- BeSnP2 in I-42d, (110) surface, 3.8 Å film: HSE06@PBE CBM depth below vacuum 4.2 eV